Within DFT-r2SCAN, the (110) surface plane of GaCoRhFe (F4̄3m, No. 216) (slab thickness = 8.2 Å) is found to have a mean distance to the nearest neighbour of 2.487 Å, a distance between the film's outermost nuclei of 6.461 Å and a shortest distance between two atoms of 2.439 Å.
Arsenic replacing sulfur (As_S) (site 7 of 7) in W₂Ta₂S₇Se (Cm, No. 8) (1 of 21 replaced) was studied in r2SCAN+D3(BJ), where its density of states within about 0.4 eV of the Fermi level equals 0.319 states/eV per atom.
Arsenic replacing selenium (As_Se) (site 4 of 6) in TiHf₃S₂Se₆ (P3m1, No. 156) (1 of 18 replaced) was studied in r2SCAN+D3(BJ), where its substitution energy equals 2.3 eV.
Within PET-OMat-S (machine-learned potential), AlGa₂Mg₃ (Ibam, No. 72) is found to have a lowest optical phonon at the zone centre (negative if imaginary) of 79.76 cm⁻¹.
Within DFT-HSE06, Cs2Cu2CrTe4 (C2/m) is found to have a net moment of 0.3 μB/atom.
KGeF₂Cl (P2₁/m, No. 11) was studied in SevenNet-0+D3(BJ) (machine-learned potential), where its energy of formation equals -2.2 eV/atom.
Ni₂PtMo (I4/mmm, No. 139) was studied in DFT-r2SCAN, where its lattice constant a equals 3.743 Å, its lattice constant c equals 7.344 Å, its density equals 13.18 g/cm³, its mean distance to the nearest neighbour equals 2.622 Å and its shortest distance between two atoms equals 2.622 Å.
A neutral phosphorus antisite on the sulfur site (P_S) in a sheet of ZnYPS (32-atom host supercell) was studied in DFT (LDA) (remark: doubtful: the moment doesn't fit the electron count, so bands are partly filled on this k-mesh), where its net spin moment of the cell equals 0.777 μB and its largest spin moment on one atom equals 0.173 μB.